Simulation summary

step in which adsorbed Ru(CH$_2$CHCH$_2$) and adsorbed O react to give adsorbed Ru(CH$_2$CHCH) and adsorbed OH on Ru(0001) / RPBE//rev-vdW-DF2 (remark: this method puts whole depositions too far uphill) / reaction energy for separately adsorbed reactants and products 0.93 eV